First-principles data

| Crystal | Symmetry | Case | Functional | Result |
|---|---|---|---|---|
| H4Hg2N2BrCl | Pmm2 | +2.4% biaxial strain in the (001) plane, other dimensions held | PBEsol | total energy per atom referenced to zero strain 3.812 meV per atom; mean biaxial stress (tension positive) 1.778 GPa |
| C4H4O2 | P-1 | at 2 gigapascals | HSE06+D3 | lowest optical phonon frequency at Γ (imaginary shown as negative) 83.25 cm⁻¹ |
| PbSnS2 | Amm2 | +0.5% biaxial strain in the (001) plane | r²SCAN+rVV10 | average volume per atom 25.0 Å^3/atom |
| Ti2ZrC | Cmmm | - | r2SCAN | spectral reflectance at 589 nm 53.88 %; refractive index at 589 nm 2.650; k at 589 nm 3.108; refractive index at 193 nm 1.408; k at 193 nm 2.101 |